Computed values

rMS-RPBEl gives RhCuAl4 (R-3m) an electronic density of states near the Fermi level (within about 0.2 eV) of 0.355 states/eV per atom.
r2SCAN gives AgGaGeSe$_{4}$ (#82) (under uniaxial strain of +1.2% in the [100] direction) (remark: without LO-TO splitting) a highest Γ-point phonon frequency of 273 cm^-1.
r2SCAN+SOC predicts that VIr (#63) has a formation energy per atom of -0.59 eV atom⁻¹.
HSEsol predicts that Ti$_{2}$HfRh$_{3}$ (#123) has a calculated band gap E$_{g}$ of 0.00 eV.
PBEsol predicts that Be2ZnCdS4 (Pc) (on the lattice of Be2ZnCdSe4) has a calculated band gap E$_{g}$ of 2.31 eV.
HSE06 gives In$_{2}$GaAlAs$_{4}$ (#6) a theoretical density of 5.068 g/cm3, a mean NN distance of 2.504 Å, an a of 7.213 Å, a b of 4.170 Å, a lattice parameter c of 7.230 Å and a lattice parameter β (conventional cell) of 109.4 deg.
HSE06 predicts that TaIrPtAl (R3m) (remark: doubtful: it relaxed to a cell whose proportions differ from the given one's by over 8%) has a formation energy per atom of -0.77 eV atom⁻¹.
HSE06 predicts that Zr$_{2}$TiPt$_{3}$GeSi$_{2}$ (#44) ([010]–[001] shear strain: +2.25%) has a calculated smallest direct gap of 1.871 eV.
r2SCAN+SOC predicts that TaW2Nb2 (I4/mmm) has an average volume per atom of 17.0 Å³ per atom.
HISS gives K$_{2}$LaTlI$_{6}$ (#146) a calculated band gap E$_{g}$ of 4.25 eV.
PET-OMat-S (machine-learned potential) predicts that Hf$_{2}$V$_{2}$C$_{3}$N (#47) has an average volume per atom of 10.9 Å³ per atom.
PBEsol gives Fe$_{3}$GaSi$_{2}$ (#191) ((0001) in-plane biaxial strain of +1.6%, no out-of-plane cell relaxation) a magnetic moment per atom of 0.00 μB per atom.
r2SCAN predicts that rhombohedral LaGaO3 (R-3c) (+1.2% biaxial strain in the (0001) plane) (remark: without LO-TO splitting) has a highest Γ-point phonon frequency of 694 cm^-1.
r2SCAN+D3(BJ) gives I$_{8}$BrCl$_{3}$ (#1) an a of 7.223 Å, a b of 7.298 Å, a lattice parameter c of 9.599 Å, a theoretical density of 4.107 g/cm3, a mean NN distance of 2.659 Å and a shortest I–neighbor distance in the first coordination shell of 2.403 Å.
r2SCAN predicts that ScSbO4 (P2/c) has a theoretical density of 5.476 g/cm3, a mean NN distance of 1.982 Å, an a of 4.782 Å, a b of 5.658 Å, a lattice parameter c of 5.177 Å and a lattice parameter β (conventional cell) of 92.65 deg.
rSCAN predicts that Sr$_{3}$CaS$_{3}$O (#123) has an average volume per atom of 24.4 Å³ per atom.
MS1 gives CaCd2Al2Se6 (P1) (on the lattice of CaMg2Al2Se6) a calculated smallest direct gap of 2.344 eV.
PET-MAD-S 1.6 (machine-learned potential) gives AuLi (#51) (remark: doubtful) a formation energy per atom of -0.54 eV atom⁻¹.
PBEsol gives BaSrPd$_{2}$Ga$_{2}$ (#164) a ρ × λ parallel to the c axis of 27.02 10⁻¹⁶ Ω m², a Poisson's ratio (Voigt–Reuss–Hill average) of 0.397, a v$_{L}$ (polycrystal) of 3.325 km/s, a transverse elastic wave velocity in the polycrystal of 1.373 km/s and a Debye temperature from elastic wave velocities of 158.7 K.
PBEsol predicts that BaCa$_{2}$As$_{2}$ (#164) has a low-frequency dielectric constant of 15.7.
r2SCAN predicts that InSnO2 (R-3m) has a formation energy per atom of -1.40 eV atom⁻¹.
PBEsol+D3(BJ) gives CaCd$_{3}$ (#221) an electronic density of states near the Fermi level (within about 0.2 eV) of 0.564 states/eV per atom and a Fermi velocity averaged over the Fermi surface of 8.007 10⁵ m/s.
MVS gives Mg3SSeTe (#44) (remark: doubtful) a harmonic mean of the directional hole effective masses of 0.757 m_e.
PBEsol predicts that Ni$_{3}$Ge (#194) ([1-100] axis strained by +2.4%, remaining dimensions unchanged) (remark: without LO-TO splitting) has a highest Γ-point phonon frequency of 296 cm^-1.